Crystal & Space group & Theory & Net moment [μB per atom] \\
\hline
Sc3TiZn4 & P4/mmm & DFT (r2SCAN) & 0.00 \\
FeBr3 (iron(III) bromide) & P1 & r2SCAN+U+rVV10 & 0.00 \\
Ca4Al3CrSiBO14 & P1 & r2SCAN+U & 0.08 \\
W2Co3Pt4 & C2/m & DFT (r2SCAN) & 0.02 \\
Cs4NaHg3F12 & Im-3m & DFT (r2SCAN) & 0.05 \\
La3CoSn2 & Pnma & DFT (r2SCAN) & 0.02 \\
FeV3Sb2(PO4)6 & P1 & r2SCAN+U & 0.08 \\
Ti5In & Cmmm & DFT (r2SCAN) & 0.00 \\
Ni3FeSe8 & C2/m & r2SCAN+rVV10 & 0.00 \\
Sr2HgIrO6 & R-3 & DFT (r2SCAN) & 0.00 \\
TaV5Mn6 & Cmmm & DFT (r2SCAN) & 0.17 \\
FrCr5Te8 & C2/m & r2SCAN+rVV10 & 1.07 \\
Sc11Co4In9 & Cmmm & DFT (r2SCAN) & 0.00 \\
Bi2CoTiO6 & Pm & r2SCAN+U & 0.00 \\
NiNSe & P21/c & r2SCAN+rVV10 & 0.00 \\
Sc4FeTe & C2/c & DFT (r2SCAN) & 0.00 \\
β-nickel(II) sulfide & - & DFT (r2SCAN) & 0.00 \\
MgMnBr6 & P-31m & r2SCAN+U+rVV10 & 0.38 \\
NaBa3Ru2O9 & P63/mmc & DFT (r2SCAN) & 0.00 \\
ScZrCoSi2 & C2/m & DFT (r2SCAN) & 0.10 \\
Cu2PdF8 & C2/m & r2SCAN+rVV10 & 0.00 \\
Y3FeGe3 & C2/m & DFT (r2SCAN) & 0.00 \\
Fr2LiEuAt6 & Fm-3m & r2SCAN+rVV10 & 0.61 \\
Y3Ag2In4 & C2/m & DFT (r2SCAN) & 0.08 \\
Fe3Zn4 & I4/mmm & DFT (r2SCAN) & 1.15 \\
Sr2CeCrO6 & P21/c & r2SCAN+U & 0.20 \\
Ni5RuPt6 & Immm & DFT (r2SCAN) & 0.66 \\
Cr2SiO4 & Fddd & r2SCAN+U & 0.00 \\
Na2Sr3NpO6 & C2/m & r2SCAN+U & 0.25 \\
KRaEuWO6 & F-43m & DFT (r2SCAN) & 0.60 \\
Sr4CuRu3O12 & Im-3m & DFT (r2SCAN) & 0.00 \\
La3Pt & Cmcm & DFT (r2SCAN) & 0.01 \\